Simulation summary

According to transition-state theory on r²SCAN+rVV10, tricarbonyl(cycloheptatriene)molybdenum adsorbed on a full inhibitor layer of acetylacetone (enol) (bound by Hacac → C5H7O2* + ½ H2; 3.4 per nm²), less one molecule per cell, on bare TiN(100) (1.78 nm² cell) (remark: not checked against measurements; with estimated vibrations) has a Arrhenius activation energy of molecular desorption (250 °C) of 0.85 eV, a log10 of the prefactor of molecular desorption in s⁻¹ (250 °C) of 20.2, a log10 of the rate constant of molecular desorption in s⁻¹ (150 °C) of 10.1 and a log10 of the rate constant of molecular desorption in s⁻¹ (250 °C) of 12.0.
According to transition-state theory on ωB97M-V//r²SCAN+rVV10, tetraisopropoxohafnium adsorbed on a full inhibitor layer of bis(dimethylamino)dimethylsilane (bound by SiMe2(NMe2)2 + H* → SiC4H12N* + C2H7N; 1.7 per nm²) on OH-terminated amorphous HfO₂ (6.7 OH nm⁻²) (1.19 nm² cell) (remark: not checked against measurements; crowded by its periodic images; one patch of a glass that a learned potential made; with estimated vibrations) has a Arrhenius activation energy of molecular desorption (250 °C) of 1.03 eV, a log10 of the rate constant of molecular desorption in s⁻¹ (150 °C) of 7.6, a log10 of the rate constant of molecular desorption in s⁻¹ (250 °C) of 10.0 and a log10 of the rate constant of molecular desorption in s⁻¹ (350 °C) of 11.5.
According to transition-state theory on rev-vdW-DF2//r²SCAN+rVV10, HfCl4 adsorbed on a full inhibitor layer of bis(dimethylamino)dimethylsilane (bound by SiMe2(NMe2)2 + H* → SiC4H12N* + C2H7N; 2.0 per nm²), less one molecule per cell, on amorphous MoO₃, OH coverage 4.1 nm⁻² (native MoOx model) (1.46 nm² cell) (remark: not checked against measurements; one patch of a glass that a learned potential made; with estimated vibrations) has a Arrhenius activation energy of molecular desorption (250 °C) of 1.02 eV, a log10 of the rate constant of molecular desorption in s⁻¹ (150 °C) of 5.6, a log10 of the rate constant of molecular desorption in s⁻¹ (250 °C) of 8.0 and a log10 of the rate constant of molecular desorption in s⁻¹ (350 °C) of 9.6.
According to transition-state theory on r²SCAN+rVV10, (cyclopentadienyl)tris(dimethylamido)hafnium adsorbed on bare W-terminated WC(0001) (0.88 nm² cell) (remark: not checked against measurements) has a Arrhenius activation energy of molecular desorption (250 °C) of 3.51 eV, a log10 of the prefactor of molecular desorption in s⁻¹ (250 °C) of 24.3, a log10 of the rate constant of molecular desorption in s⁻¹ (150 °C) of -17.6, a log10 of the rate constant of molecular desorption in s⁻¹ (250 °C) of -9.5, a log10 of the rate constant of molecular desorption in s⁻¹ (350 °C) of -4.1 and a log10 of the rate constant of molecular desorption in s⁻¹ (450 °C) of -0.2.
At the transition-state theory on rev-vdW-DF2//r²SCAN+rVV10 level, HfCl4 adsorbed on a full inhibitor layer of aniline (bound by aniline → C6H6N* + ½ H2; 3.9 per nm²), less one molecule per cell, on 0.50 ML O/Mo(110) in the (2×1) phase (3-fold hollow sites) (1.82 nm² cell) (remark: not checked against measurements; it binds more strongly between the inhibitors; rates may be too high at low temperature; with estimated vibrations) shows a Arrhenius activation energy of molecular desorption (250 °C) of 0.42 eV, a log10 of the rate constant of molecular desorption in s⁻¹ (150 °C) of 11.5, a log10 of the rate constant of molecular desorption in s⁻¹ (250 °C) of 12.4 and a log10 of the rate constant of molecular desorption in s⁻¹ (350 °C) of 13.1.
According to transition-state theory on optB88-vdW//r²SCAN+rVV10, tetrakis(ethylmethylamido)hafnium adsorbed on amorphous SiO₂ with Si-bound CH₃ groups at an areal density of 4.1 nm⁻² (1.45 nm² cell) (remark: not checked against measurements; one patch of a glass that a learned potential made; the slab may have a lower form) has a Arrhenius activation energy of molecular desorption (250 °C) of 1.11 eV, a log10 of the rate constant of molecular desorption in s⁻¹ (150 °C) of 6.0, a log10 of the rate constant of molecular desorption in s⁻¹ (250 °C) of 8.5, a log10 of the rate constant of molecular desorption in s⁻¹ (350 °C) of 10.2 and a log10 of the rate constant of molecular desorption in s⁻¹ (450 °C) of 11.4.
According to transition-state theory on optB88-vdW//r²SCAN+rVV10, MoO2Cl2 adsorbed on a full inhibitor layer of butanethiol (bound by BuSH → C4H9S* + H*; 4.4 per nm²), less one molecule per cell, on unpassivated (010)-oriented NiSi (Pnma axes, with b the smallest lattice constant) (1.13 nm² cell) (remark: not checked against measurements; it binds more strongly between the inhibitors; the reference layer relaxed to a lower form; the slab has a lower form; with estimated vibrations) has a Arrhenius activation energy of molecular desorption (400 °C) of 0.60 eV, a log10 of the rate constant of molecular desorption in s⁻¹ (250 °C) of 10.6, a log10 of the rate constant of molecular desorption in s⁻¹ (400 °C) of 12.0 and a log10 of the rate constant of molecular desorption in s⁻¹ (550 °C) of 12.7.
According to transition-state theory on HSE06-D3(BJ)//r²SCAN+rVV10, H2 adsorbed on AlN(0001), with NH2 on three in four of the top Al atoms and NH3 on the rest, carrying the product of Mo(cht)(CO)3 → Mo(cht)(CO)2* + CO (1.00 nm² cell) (remark: not checked against measurements; the polar slab has an unscreened field) has a Arrhenius activation energy of molecular desorption (250 °C) of 0.01 eV, a log10 of the rate constant of molecular desorption in s⁻¹ (150 °C) of 12.2, a log10 of the rate constant of molecular desorption in s⁻¹ (250 °C) of 12.3, a log10 of the rate constant of molecular desorption in s⁻¹ (350 °C) of 12.3 and a log10 of the rate constant of molecular desorption in s⁻¹ (450 °C) of 12.2.
According to transition-state theory on r²SCAN+rVV10, tricarbonyl(trimethylenemethane)ruthenium adsorbed on a full inhibitor layer of (tert-butyl)(dimethylamino)dimethylsilane (bound by SiMe2(tBu)(NMe2) → SiC8H20N* + ½ H2; 1.9 per nm²), less one molecule per cell, on bare Ru(0001) (1.57 nm² cell) (remark: not checked against measurements; with estimated vibrations) has a Arrhenius activation energy of molecular desorption (250 °C) of 3.35 eV, a log10 of the prefactor of molecular desorption in s⁻¹ (250 °C) of 18.2, a log10 of the rate constant of molecular desorption in s⁻¹ (150 °C) of -21.8, a log10 of the rate constant of molecular desorption in s⁻¹ (250 °C) of -14.1 and a log10 of the rate constant of molecular desorption in s⁻¹ (350 °C) of -8.9.
At the transition-state theory on r²SCAN+rVV10 level, bis(ethylcyclopentadienyl)ruthenium adsorbed on a full inhibitor layer of butyl(dimethylamino)dimethylsilane (bound by SiMe2(nBu)(NMe2) → SiC8H20N* + ½ H2; 1.3 per nm²) on bare Cu(111) (1.48 nm² cell) (remark: not checked against measurements; with estimated vibrations) shows a Arrhenius activation energy of molecular desorption (250 °C) of 0.78 eV, a log10 of the prefactor of molecular desorption in s⁻¹ (250 °C) of 18.2, a log10 of the rate constant of molecular desorption in s⁻¹ (150 °C) of 8.9, a log10 of the rate constant of molecular desorption in s⁻¹ (250 °C) of 10.7 and a log10 of the rate constant of molecular desorption in s⁻¹ (350 °C) of 11.9.
At the transition-state theory on r²SCAN+rVV10 level, MoCl5 adsorbed on a full inhibitor layer of butylphosphonic acid (bound by BuPO3H2 → PC4H10O3* + ½ H2; 5.2 per nm²), less one molecule per cell, on bare cubic TaN(100), distorted (1.54 nm² cell) (remark: not checked against measurements; each molecule is taken to wait as the bound ion; the adsorbed precursor is ionized, so this holds only at about one per cell; the ideal slab's distortion is peculiar to this cell; the reference layer relaxed to a lower form; with estimated vibrations) shows a Arrhenius activation energy of molecular desorption (400 °C) of 2.30 eV, a log10 of the prefactor of molecular desorption in s⁻¹ (400 °C) of 16.8, a log10 of the rate constant of molecular desorption in s⁻¹ (250 °C) of -5.3, a log10 of the rate constant of molecular desorption in s⁻¹ (400 °C) of -0.4 and a log10 of the rate constant of molecular desorption in s⁻¹ (550 °C) of 2.7.
According to transition-state theory on rev-vdW-DF2//r²SCAN+rVV10, TaCl5 adsorbed on a full inhibitor layer of aniline (bound by aniline → C6H6N* + ½ H2; 2.7 per nm²), less one molecule per cell, on pristine W(110) (1.48 nm² cell) (remark: not checked against measurements; with estimated vibrations) has a Arrhenius activation energy of molecular desorption (400 °C) of 3.21 eV, a log10 of the rate constant of molecular desorption in s⁻¹ (250 °C) of -13.1, a log10 of the rate constant of molecular desorption in s⁻¹ (400 °C) of -6.2 and a log10 of the rate constant of molecular desorption in s⁻¹ (550 °C) of -1.8.